DFT results

B2 MgAg (Pm-3m); vdW-DF-C09; density of states within about 0.2 eV of the Fermi level 0.284 states/eV per atom; mean Fermi velocity 13.03 10⁵ m/s
Hf2CoPt3Si4 (C222); DFT (PBE); density of states within about 0.2 eV of the Fermi level 0.515 states/eV per atom; spin polarisation near the Fermi level 13.42 %; largest spin moment on one atom 0.715 μB
body-centered cubic tantalum metal, biaxially strained by +1% in the (001) plane; r2SCAN meta-GGA; density of states within about 0.2 eV of the Fermi level 1.291 states/eV per atom; mean Fermi velocity 5.979 10⁵ m/s
AlAg (R-3m), in the unit cell of AlCu; DFT-LDA; density of states within about 0.2 eV of the Fermi level 0.312 states/eV per atom
In3GaSb4 (P3m1), +4.5% biaxial strain in the (0001) plane, other dimensions held; DFT (PBEsol) (remark: doubtful); density of states within about 0.2 eV of the Fermi level 0.054 states/eV per atom; energy relative to the unstrained cell 39.33 meV/atom
Cu3Au-type Pt3Sn, biaxially strained by -1.5% in the (110) plane; DFT (PBE); density of states within about 0.2 eV of the Fermi level 0.293 states/eV per atom; mean Fermi velocity 3.143 10⁵ m/s
SbTe3 (R3m), at 8 GPa; LAK; density of states within about 0.2 eV of the Fermi level 0.530 states/eV per atom; mean Fermi velocity 9.800 10⁵ m/s
Sr2ZrNbO6 (I4/m); DFT (PBE); density of states within about 0.2 eV of the Fermi level 0.247 states/eV per atom